Simulation summary

| crystal | space group | functional | magnetic moment [μB per atom] |
|---|---|---|---|
| LuPuO4 | Fddd | r²SCAN | 0.50 |
| BaZr2IrTe6 | C2/m | r²SCAN | 0.00 |